Within optB88-vdW, a B2 PtAl(110) slab (d_slab = 15.3 Å) is found to have a work function of 4.9 eV.

Within PBEsol, a CsCl-type TiRu(110) slab (d_slab = 10.8 Å) is found to have a work function of 4.6 eV.

Experimentally, Hf (P63/mmc) has a work function of 3.53 eV (thermionic). Within PBE, a hcp hafnium(11-20) slab (P63/mmc) (d_slab = 9.6 Å) is found to have a work function of 3.2 eV.

Within PBE, a neutral vacant Sb site (VSb) (next to 3 Se and 3 Te) in a sheet of Sb2SeTe2 (supercell of 35 atoms) (remark: doubtful) is found to have a work function of 5.3 eV.

Measurements on the (111) surface of Ni (Fm-3m) find a work function of 5.22 eV (fcc, single crystal, (111) face, thermionic emission). Within LDA, a fcc nickel(111) slab (d_slab = 9.9 Å) is found to have a work function of 5.5 eV.

a HfZrCN(11-20) slab (R3m) (d_slab = 6.5 Å) was studied in r2SCAN, where its work function equals 3.3 eV.

Experimentally, WSi2 (I4/mmm) has a work function of 4.7 eV (300 K). Within rev-vdW-DF2, a C40 tungsten disilicide(0001) slab (d_slab = 11.1 Å) is found to have a work function of 4.6 eV.

Within PBE, a HfNbC2(11-20) slab (P-6m2) (d_slab = 8.0 Å) is found to have a work function of 3.8 eV.

Within r2SCAN, a PtPdGe2(010) slab (Pmc21) (d_slab = 12.3 Å) is found to have a work function of 4.7 eV.

The (100) surface of TiNbGe2Si2 (C2) (8.6 Å film) was studied in PBEsol, where its work function equals 4.4 eV.

Experiment gives VB2 (P6/mmm) a work function of 3.95 eV (thermionic emission). Within LDA, an AlB2-type vanadium diboride(11-20) slab (d_slab = 6.0 Å) is found to have a work function of 5.8 eV.

A thin (100)-oriented layer of NbAsP (slab thickness of about 8 Å, indexed in the ordered cell, As atoms nearest the surface replaced with Ge) was studied in PBEsol, where its work function equals 4.0 eV.